DFT results

formula	space group	theory	L*	CIELAB red-green coordinate a*	CIELAB yellow-blue coordinate b*	C*
La4Os6O19	I23	DFT (r2SCAN)	49	2	-13	13
monoclinic SrP3	C2/m, no. 12	DFT (r2SCAN)	65	-1	-3	3
monoclinic Sc6As3Se2S	C2/m, no. 12	DFT (r2SCAN)	60	-1	-6	6
cubic ZnCo4Hf	F-43m, no. 216	DFT (r2SCAN)	80	2	5	5
Mg2RhIn5	Cmcm	DFT (r2SCAN)	89	0.00	2	2
hexagonal CuPtY	P-6m2, no. 187	DFT (r2SCAN)	78	-1	1	1
tetragonal Au2PdMn	P4/mmm, no. 123	DFT (r2SCAN)	78	0.00	5	5
tetragonal Pt5ScGe	P4/mmm, no. 123	DFT (r2SCAN)	83	0.00	-3	3
tetragonal Pt8V	I4/mmm, no. 139	DFT (r2SCAN)	90	0.00	2	2
orthorhombic Ga3Ca2Ge	Pmm2, no. 25	DFT (r2SCAN)	76	-9	2	9
trigonal DyLi3Sb2	P-3m1, no. 164	DFT (r2SCAN)	71	2	3	4
cubic IrRuTiSc	F-43m, no. 216	DFT (r2SCAN)	77	2	2	3
hexagonal Au4CaBa	P6/mmm, no. 191	DFT (r2SCAN)	76	-7	8	11
monoclinic Al2GaZn8	C2/m, no. 12	DFT (r2SCAN)	91	6	-1	6
tetragonal AlIr2B2	I4/mmm, no. 139	DFT (r2SCAN)	63	5	-10	11
hexagonal NbLaB4	P6/mmm, no. 191	DFT (r2SCAN)	78	2	-3	3